| compound | space group | case | expt. | method | remark | result |
|---|---|---|---|---|---|---|
| AlB2-type ZrB2 | - | (11-20) face, t_film = 9.4 Å | - | r2SCAN | doubtful: the k-mesh, or the interpolation on it, may be too coarse | density of states within about 0.2 eV of the Fermi level 0.397 states/eV per atom |
| ordered WGe0.5Si1.5 | No. 38 | - | - | PBE | - | energy of formation -0.21 eV per atom |
| Cu2Zn | No. 12 | (100) face, t_film = 15.7 Å | - | LDA | doubtful: it includes the strain energy of another functional's geometry | surface energy 1.74 J/m² |
| Ag2PdSn | P3m1 | (11-20) surface, 6.1 Å film | - | PBEsol | doubtful | density of states within about 0.2 eV of the Fermi level 0.486 states/eV per atom |
| ordered Ga0.6Al0.4As | No. 8 | Fe-for-Ga substitution (Fe_Ga) (site 1 of 3), sublattice concentration 1/9 | - | r2SCAN | - | substitution energy 1.64 eV |
| Mg4Ir10CoNiB4 | No. 83 | - | - | PET-OMat-S (machine-learned potential) | - | volume 12.9 Å³ per atom |
| scheelite SrWO4 | - | (001) face, t_film = 11.8 Å | - | PET-MAD-S 1.6 (machine-learned potential) | - | surface energy 0.54 J/m² |
| SnGe2 | No. 12 | (001) face, hydrogen-terminated film, 5.4 Å thick | - | LDA | - | ionization potential 4.74 eV |
| TiPtSe4 | No. 164 | neutral Ti vacancy (V_Ti), 24-atom simulation cell | - | rev-vdW-DF2 | - | density of states within about 0.4 eV of the Fermi level 0.390 states/eV per atom |
| ZrCuSiAs | No. 129 | neutral Cu antisite on the As site (Cu_As), 32-atom supercell, elemental reference states | - | PBEsol | - | defect formation energy 1.76 eV |
| BaPbTi2O6 | I4mm | F substituting for O (next to 1 Ti), 1 in 18 | - | PBE | - | lattice constant a 5.626 Å; lattice constant c 8.345 Å; mean distance from the doped site to its nearest neighbour 2.158 Å; change in volume per atom -6.025 % |
| MnTe | Fm-3m | - | MnTe (hexagonal, P63/mmc): density 6 g/cm³ (298 K) | PBEsol | not the ground state | lattice constant a 5.578 Å; density 6.986 g/cm³; mean distance to the nearest neighbour 2.789 Å; shortest distance between two atoms 2.789 Å |
| Al2S3 | No. 167 | (10-10) face, t_film = 7.0 Å | - | r2SCAN | - | electron affinity 3.24 eV |
| normal spinel MgIn2O4 | - | neutral Mg vacancy (V_Mg), 28-atom supercell, elemental reference states | - | WC | doubtful: it includes the strain energy of another functional's geometry | defect formation energy 9.27 eV |
| WMoS2Te2 | No. 8 | - | - | r²SCAN+D3(BJ) | - | lattice constant a 14.00 Å; lattice constant b 3.361 Å; lattice constant c 5.777 Å; density 7.472 g/cm³; mean distance to the nearest neighbour 2.502 Å; β of the conventional cell 101.5 ° |
| AgCuNiSn | No. 216 | Bi-for-Sn substitution (Bi_Sn), sublattice concentration 1/8 | - | PBEsol | - | density of states within about 0.4 eV of the Fermi level 0.409 states/eV per atom |